DFT-PBEsol gives copper as a solute on the (111) face of rhodium [Fm3̄m, No. 225] ((332) vicinal, no reconstruction, step B (close-packed, triangular microfacet), 12.3 Å terraces, Cu_ad on the terrace (fcc hollow), 1 Cu/8.0 Å of step) a height relative to the unrelaxed terrace of 1.84 Å and a closest Cu-Rh contact of 2.46 Å.